Calculated properties

## Se [C2221, #20], -3% [010] uniaxial strain, lateral dimensions fixed
QSGW results
computed band gap: 1.6 eV
experiment: unstrained Se (P3121): band gap = 1.89 eV (300 K)